First-principles data

Crystal & Symmetry & System & Theory & Remark & E$_{f}$ [eV] \\
\hline
tetragonal Ru$_{2}$CuAl$_{3}$ & P4/mmm & neutral O interstitial, 24-site supercell, all Δμ = 0 relative to the elemental phases & hybrid DFT (HSE06) & doubtful: it includes the strain energy of another functional's geometry & -2.0 \\
monoclinic InAl$_{5}$As$_{5}$Sb & Pm & neutral Sb self-interstitial, 24-site supercell, all Δμ = 0 relative to the elemental phases & optB88-vdW & - & 3.7 \\
rhombohedral Rb$_{2}$KAu$_{3}$Bi$_{2}$ & R$\bar{3}$m & neutral Bi self-interstitial, 32-site supercell, all Δμ = 0 relative to the elemental phases & vdW-DF2 & doubtful: it includes the strain energy of another functional's geometry & 2.2 \\
triclinic CaCu$_{11}$Si & P$\bar{1}$ & neutral H interstitial, 26-site supercell, all Δμ = 0 relative to the elemental phases & vdW-DF2 & doubtful: it includes the strain energy of another functional's geometry & 0.5 \\
monoclinic ZnTiNb$_{2}$O$_{8}$ & P2 & neutral Ti-on-Nb antisite defect (4-fold site), 24-site supercell, all Δμ = 0 relative to the elemental phases & mBEEF & doubtful: it includes the strain energy of another functional's geometry & 1.5 \\
Ba2RuN2 & I4/mmm & neutral N vacancy, 25-atom cell, from the pure elements & SCAN+rVV10 & doubtful: it includes the strain energy of another functional's geometry & 2.9 \\
orthorhombic Ga$_{2}$AlSb$_{3}$ & Pmm2 & neutral Al-on-Ga antisite defect (site 2 of 3), 24-site supercell, all Δμ = 0 relative to the elemental phases & DFT-PBEsol & - & 0.0 \\
RbAgBr3 & I4/m & neutral Br vacancy (4-fold site), 30-atom cell, from the pure elements & DFT-PBEsol & - & 0.8 \\
MnCo2Ge & P4/mmm & neutral Co-on-Ge antisite, 32-atom cell, from the pure elements & MACE-MPA-0 (machine-learned potential) & - & 0.9 \\
monoclinic Zr$_{5}$GaSn$_{2}$ & C2/c & neutral Zr-on-Sn antisite defect, 32-site supercell, all Δμ = 0 relative to the elemental phases & MS1 & doubtful: it includes the strain energy of another functional's geometry & 2.5 \\
cubic LaCu$_{4}$In & F$\bar{4}$3m & neutral missing La atom, 24-site supercell, all Δμ = 0 relative to the elemental phases & PET-MAD-S 1.6 (machine-learned potential) & - & 2.6 \\
monoclinic HfTi$_{5}$C$_{3}$ & C2/m & neutral missing Ti atom (site 3 of 4), 36-site supercell, all Δμ = 0 relative to the elemental phases & PET-OMAD-S (machine-learned potential) & - & 4.8 \\
spinel MgIn$_{2}$Se$_{4}$ & - & neutral missing Mg atom, 28-site supercell, all Δμ = 0 relative to the elemental phases & DFT-PBEsol & - & 4.1 \\
rhombohedral Sn$_{2}$Te$_{3}$ & R$\bar{3}$m & neutral missing Te atom (3-fold site), in the tin-rich limit, using a cell of 35 atoms & hybrid DFT (HSE06) & doubtful: it includes the strain energy of another functional's geometry & 0.4 \\
tetragonal CdZnSn$_{2}$As$_{4}$ & I$\bar{4}$ & neutral missing Zn atom, 40-site supercell, all Δμ = 0 relative to the elemental phases & r2SCAN+D3(BJ) & doubtful & 2.3 \\
Ga3BP4 & Amm2 & neutral B interstitial, 32-atom cell, from the pure elements & PET-OMat-S (machine-learned potential) & - & 1.3 \\
monoclinic KInP & C2/m & neutral missing P atom, 36-site supercell, all Δμ = 0 relative to the elemental phases & DFT-PBEsol & doubtful & 1.8 \\
orthorhombic InAl$_{3}$P$_{3}$As & Pmm2 & neutral missing P atom (site 3 of 3), 64-site supercell, all Δμ = 0 relative to the elemental phases & hybrid DFT (HSE06) & doubtful: it includes the strain energy of another functional's geometry & 4.9 \\
monoclinic Ag$_{2}$HgSiSe$_{2}$Te$_{2}$ & C2 & neutral Cu interstitial, 32-site supercell, all Δμ = 0 relative to the elemental phases & DFT-PBEsol & doubtful & 0.9 \\
orthorhombic Ti$_{3}$WMo$_{2}$B$_{4}$ & Amm2 & neutral N interstitial, 30-site supercell, all Δμ = 0 relative to the elemental phases & DFT (r2SCAN) & - & -0.2 \\
tetragonal Y$_{2}$Ni$_{3}$AlSi$_{4}$ & P$\bar{4}$m2 & neutral missing Si atom (site 1 of 3), 30-site supercell, all Δμ = 0 relative to the elemental phases & PET-OMAD-S (machine-learned potential) & - & 2.4 \\
hexagonal HfZrPd$_{4}$In$_{2}$ & P$\bar{6}$m2 & neutral In-on-Pd antisite defect (next to 3 Hf, 3 In, 4 Pd and 1 Zr), 32-site supercell, all Δμ = 0 relative to the elemental phases & DFT (LDA) & doubtful: it includes the strain energy of another functional's geometry & 0.7 \\
rhombohedral In$_{7}$PAs$_{4}$Sb$_{2}$ & R3m & neutral missing In atom (site 1 of 7), 42-site supercell, all Δμ = 0 relative to the elemental phases & DFT (r2SCAN) & - & 3.8 \\
monoclinic CuGaSn$_{3}$O$_{8}$ & Cm & neutral missing O atom (site 2 of 6), 26-site supercell, all Δμ = 0 relative to the elemental phases & DFT (r2SCAN) & - & 3.1 \\
orthorhombic In$_{3}$Se$_{2}$ & Fdd2 & neutral Se-on-In antisite defect (5-fold site), in the indium-rich limit, using a cell of 30 atoms & DFT-PBEsol & - & 0.9 \\
tetragonal ZnAl$_{2}$Se$_{4}$ & P$\bar{4}$2m & neutral Se self-interstitial, 56-site supercell, all Δμ = 0 relative to the elemental phases & r2SCAN+D4 & doubtful: it includes the strain energy of another functional's geometry & 2.3 \\
tetragonal Ni$_{5}$InTe & P4/mmm & neutral Ni-on-Te antisite defect, 28-site supercell, all Δμ = 0 relative to the elemental phases & PET-OMat-S (machine-learned potential) & - & 2.0 \\
tetragonal Rh$_{5}$Ge$_{7}$ & I4mm & neutral missing Ge atom (site 3 of 3), in the germanium-rich limit, using a cell of 36 atoms & DFT-PBEsol & - & 2.2 \\
monoclinic Ti$_{5}$Ru$_{8}$Al$_{3}$ & P2/m & neutral missing Ru atom (next to 6 Ru and 8 Ti), 32-site supercell, all Δμ = 0 relative to the elemental phases & rev-vdW-DF2 & doubtful: it includes the strain energy of another functional's geometry & 2.9 \\
rhombohedral Au$_{2}$CuZn$_{4}$ & R$\bar{3}$m & neutral missing Cu atom, 28-site supercell, all Δμ = 0 relative to the elemental phases & DFT (r2SCAN) & - & 0.2 \\
Ca3ZnAl3Sn2 & P31m & neutral Al vacancy, 27-atom cell, from the pure elements & DFT-PBEsol & - & 1.0 \\
tetragonal Rh$_{2}$Pt$_{3}$ & I4/mmm & neutral missing Pt atom (next to 4 Pt and 8 Rh), in the rhodium-rich limit, using a cell of 45 atoms & hybrid DFT (HSE06) & doubtful: it includes the strain energy of another functional's geometry & 1.2 \\